{"formula": "orthorhombic MgScAlO4", "sg": "Imma, No. 74", "xc": "DFT (r2SCAN)", "NN Al–O separation [angstrom]": 1.81, "NN Mg–O separation [angstrom]": 2.09, "NN Sc–O separation [angstrom]": 2.09}
{"formula": "triclinic C6H14F4N2O2Zr", "sg": "P-1, No. 2", "xc": "r2SCAN+rVV10", "NN H–C separation [angstrom]": 1.08, "NN C–O separation [angstrom]": 1.25, "NN N–C separation [angstrom]": 1.32, "NN Zr–F separation [angstrom]": 1.98}
{"formula": "NiGa2Cl8", "sg": "C2/c", "xc": "r2SCAN+U+rVV10", "NN Ga–Cl separation [angstrom]": 2.13, "NN Ni–Cl separation [angstrom]": 2.41}
{"formula": "tetragonal ScRhBi2", "sg": "P4/nmm, No. 129", "xc": "DFT (r2SCAN)", "NN Rh–Bi separation [angstrom]": 2.77, "NN Sc–Rh separation [angstrom]": 2.95, "shortest Bi–Bi distance [angstrom]": 3.18}
{"formula": "orthorhombic RbAgI2", "sg": "Cmcm, No. 63", "xc": "r2SCAN+rVV10", "NN Ag–I separation [angstrom]": 2.80, "NN Rb–I separation [angstrom]": 3.64}
{"formula": "orthorhombic BaMgMnTe3", "sg": "Cmcm, No. 63", "xc": "r2SCAN+rVV10", "NN Mn–Te separation [angstrom]": 2.68, "NN Mg–Te separation [angstrom]": 2.98, "NN Ba–Te separation [angstrom]": 3.52}
{"formula": "Cs2PdI2Br2", "sg": "Pmm2", "xc": "r2SCAN+rVV10", "NN Pd–Br separation [angstrom]": 2.50, "NN Pd–I separation [angstrom]": 2.61, "NN Cs–Br separation [angstrom]": 3.63}
{"formula": "rhombohedral RbK3Zn4Br12", "sg": "R32, No. 155", "xc": "r2SCAN+rVV10", "NN Zn–Br separation [angstrom]": 2.31, "NN K–Br separation [angstrom]": 3.19, "NN Rb–Br separation [angstrom]": 3.54}
{"formula": "tetragonal Y6Sc2Mg", "sg": "P42/mnm, No. 136", "xc": "DFT (r2SCAN)", "NN Y–Mg separation [angstrom]": 3.25, "NN Y–Sc separation [angstrom]": 3.31}
{"formula": "tetragonal Y3Rh4B4C3", "sg": "I4/mmm, No. 139", "xc": "DFT (r2SCAN)", "NN B–C separation [angstrom]": 1.49, "NN Rh–B separation [angstrom]": 2.18, "NN Y–C separation [angstrom]": 2.40}
{"formula": "rhombohedral Ta12V", "sg": "R-3m, No. 166", "xc": "DFT (r2SCAN)", "shortest Ta–Ta distance [angstrom]": 2.53, "NN Ta–V separation [angstrom]": 2.62}
{"formula": "rhombohedral Ag12TeO7", "sg": "R-3, No. 148", "xc": "DFT (r2SCAN)", "NN Te–O separation [angstrom]": 1.95, "NN Ag–O separation [angstrom]": 2.29}
{"formula": "cubic Na8HfP4", "sg": "Fd-3m, No. 227", "xc": "DFT (r2SCAN)", "NN Hf–P separation [angstrom]": 2.50, "NN Na–Hf separation [angstrom]": 2.94, "NN Na–P separation [angstrom]": 2.94}
{"formula": "monoclinic NaP2Po", "sg": "P21/m, No. 11", "xc": "r2SCAN+rVV10", "shortest P–P distance [angstrom]": 2.21, "NN P–Po separation [angstrom]": 2.61, "NN Na–P separation [angstrom]": 3.00}
{"formula": "tetragonal Ti5TaRh4", "sg": "P4/mmm, No. 123", "xc": "DFT (r2SCAN)", "NN Ti–Rh separation [angstrom]": 2.66, "NN Ti–Ta separation [angstrom]": 2.80}
{"formula": "Fe2Te3Se", "sg": "Pm", "xc": "DFT (r2SCAN)", "NN Fe–Se separation [angstrom]": 2.60, "NN Fe–Te separation [angstrom]": 2.64}
{"formula": "tetragonal RhIr2Ga3", "sg": "P4/mmm, No. 123", "xc": "DFT (r2SCAN)", "NN Rh–Ga separation [angstrom]": 2.60, "NN Ir–Ga separation [angstrom]": 2.62}
{"formula": "monoclinic CaLaCoNbO6", "sg": "Pc, No. 7", "xc": "r2SCAN+U", "NN Nb–O separation [angstrom]": 1.98, "NN Co–O separation [angstrom]": 2.09, "NN Ca–O separation [angstrom]": 2.35, "NN La–O separation [angstrom]": 2.38}
{"formula": "rhombohedral Ca4PdAg2", "sg": "R-3m, No. 166", "xc": "DFT (r2SCAN)", "NN Ca–Ag separation [angstrom]": 3.08, "NN Ca–Pd separation [angstrom]": 3.11}
{"formula": "orthorhombic lithium bismuthate", "sg": "Pccn, No. 56", "xc": "DFT (r2SCAN)", "NN Li–O separation [angstrom]": 1.92, "NN Bi–O separation [angstrom]": 2.08}
{"formula": "orthorhombic Sr2SnS4", "sg": "Cmmm, No. 65", "xc": "r2SCAN+rVV10", "NN Sn–S separation [angstrom]": 2.59, "NN Sr–S separation [angstrom]": 2.95}
{"formula": "hexagonal YCuSn", "sg": "P63mc, No. 186", "xc": "DFT (r2SCAN)", "NN Cu–Sn separation [angstrom]": 2.69, "NN Y–Cu separation [angstrom]": 2.91}
{"formula": "monoclinic Tm3FeSi3", "sg": "C2/m, No. 12", "xc": "DFT (r2SCAN)", "NN Fe–Si separation [angstrom]": 2.36, "shortest Si–Si distance [angstrom]": 2.49, "NN Tm–Si separation [angstrom]": 2.86}
{"formula": "monoclinic K2Na4Ge2O7", "sg": "P21, No. 4", "xc": "DFT (r2SCAN)", "NN Ge–O separation [angstrom]": 1.74, "NN Na–O separation [angstrom]": 2.21, "NN K–O separation [angstrom]": 2.65}
{"formula": "Rb3Fe2I8", "sg": "P1", "xc": "r2SCAN+U+rVV10", "NN Fe–I separation [angstrom]": 2.53, "NN Rb–I separation [angstrom]": 3.56}
{"formula": "orthorhombic Ni2GeSe4", "sg": "Pnma, No. 62", "xc": "DFT (r2SCAN)", "NN Ge–Se separation [angstrom]": 2.36, "NN Ni–Se separation [angstrom]": 2.45}
{"formula": "tetragonal NbNi14Sn", "sg": "P4/mmm, No. 123", "xc": "DFT (r2SCAN)", "shortest Ni–Ni distance [angstrom]": 2.44, "NN Nb–Ni separation [angstrom]": 2.54, "NN Ni–Sn separation [angstrom]": 2.54}
{"formula": "orthorhombic CaBiO2(NO3)", "sg": "Imm2, No. 44", "xc": "r2SCAN+rVV10", "NN N–O separation [angstrom]": 1.23, "NN Bi–O separation [angstrom]": 2.18, "NN Ca–O separation [angstrom]": 2.24}
{"formula": "YNi2Cu4", "sg": "I4/mmm", "xc": "DFT (r2SCAN)", "shortest Ni–Ni distance [angstrom]": 2.40, "shortest Cu–Cu distance [angstrom]": 2.41, "NN Y–Cu separation [angstrom]": 2.69}
{"formula": "triclinic KSbSe2", "sg": "P-1, No. 2", "xc": "r2SCAN+rVV10", "NN Sb–Se separation [angstrom]": 2.56, "NN K–Se separation [angstrom]": 3.22}
{"formula": "tetragonal TaVMoRu", "sg": "P4mm, No. 99", "xc": "DFT (r2SCAN)", "NN V–Mo separation [angstrom]": 2.62, "NN V–Ru separation [angstrom]": 2.70, "NN Ta–Ru separation [angstrom]": 2.71}
{"formula": "triclinic C14H30N8O4Pt", "sg": "P-1, No. 2", "xc": "r2SCAN+rVV10", "NN O–H separation [angstrom]": 0.98, "NN N–H separation [angstrom]": 1.02, "NN C–H separation [angstrom]": 1.08, "NN C–O separation [angstrom]": 1.26, "NN C–N separation [angstrom]": 1.32, "NN Pt–N separation [angstrom]": 2.01}